Calculated properties

Formula & Symmetry & Method & Remark & E$_{mix}$ (ref. Co$_{4}$C and Ir$_{4}$C, both Pm-3m) [meV per atom] \\
\hline
Co$_{3}$IrC & Pm-3m, No. 221 & LDA & doubtful: the cell and its end members may not have kept one structure & -53.13 \\
Co$_{2}$Ir$_{2}$C & P4/mmm, No. 123 & LDA & doubtful: the cell and its end members may not have kept one structure & -47.78 \\